Simulation summary

underdense amorphous InGaZnO4 of density 4.75 g/cm³, Ga atom (bonded to 4 O; 3.97 Å from the defect) at an O vacancy holding one H (charge +1; as H on metal; the missing O was bonded to 1 Ga and 2 Zn; nearest metals Ga at 1.8 Å, Zn at 2.1 Å, Zn at 2.8 Å, In at 3.1 Å and Ga at 3.7 Å) / r²SCAN (remark: not checked against measurements; a learned potential made the glass; without the cell's charged background, about 0.2 eV higher per unit of positive charge; with the core hole its sign may differ) / initial-state Ga 1s binding-energy shift (relative to its element's mean in the defect-free film) 0.38 eV / initial-state Ga 1s binding-energy shift (relative to the same atom without the defect) 0.17 eV